Simulation summary

| Compound | Space group | Functional | Remark | Formation energy [eV per atom] |
|---|---|---|---|---|
| O7 Os2 Sb2 | Fd-3m, #227 | AM05 | doubtful: it includes the strain energy of another functional's geometry | -0.97 |
| B4 Pb1 Zn1 | Pmmm, #47 | TPSS | doubtful: it includes the strain energy of another functional's geometry | 0.59 |